First-principles data

When a (0 0 1)-oriented surface of monoclinic Ca2WO5 in C2 (10.7 Å slab) is calculated with GGA-PBEsol, the surface energy σ is 0.63 J/m2. We ran SevenNet-l3i5 (machine-learned potential) on a (11-20)-oriented surface of rhombohedral Pb2CdSn2S5 in R-3m (4.1 Å slab) and found that its surface energy σ is 0.09 J/m2. When the (11-20) surface of SrNiCu2 in R3m (4.1 Å film) is calculated with GGA-PBEsol, the surface energy σ is 1.22 J/m2. We ran PET-MAD-S 1.6 (machine-learned potential) on a (0 1 0)-oriented surface of monoclinic CaZnAs in C2/m (12.6 Å slab) and found that its surface energy σ is 0.67 J/m2. When a (0001)-oriented surface of rhombohedral Co2Ni2Cu3 in R-3m (14.3 Å slab) is calculated with r²SCAN, the surface energy σ is 1.92 J/m2. We ran r²SCAN on a (1 1 0)-oriented surface of cubic ScHfRhCo in F-43m (6.7 Å slab) and found that its surface energy σ is 1.92 J/m2. When a (1 0 0)-oriented surface of orthorhombic Sb4SeTe5 in Imm2 (8.7 Å slab) is calculated with GGA-PBEsol (remark: doubtful: the cells may differ in a second way, such as a distortion that only some of them made, so their differences needn't come from the stated change), the surface energy σ is 0.22 J/m2. We ran PET-OMat-S (machine-learned potential) on the (10-11) surface of HfCo2P2 in P-3m1 (13.9 Å film) and found that its surface energy σ is 1.35 J/m2. When a (11-20)-oriented surface of trigonal CaAg2S2 in P-3m1 (6.2 Å slab) is calculated with TM (remark: doubtful: it includes the strain energy of another functional's geometry), the surface energy σ is 0.79 J/m2. When the (311) surface of γ′-Ni3Al in Pm-3m (4.2 Å film) is calculated with MEAM (force field), the surface energy σ is 2.06 J/m2. We ran SevenNet-l3i5 (machine-learned potential) on a (0 0 1)-oriented surface of orthorhombic Hf2TaNbGe2 in Immm (7.3 Å slab) and found that its surface energy σ is 1.37 J/m2. When a (1 1 0)-oriented surface of orthorhombic SrCaInN in Cmcm (10.6 Å slab) is calculated with r²SCAN, the surface energy σ is 0.90 J/m2.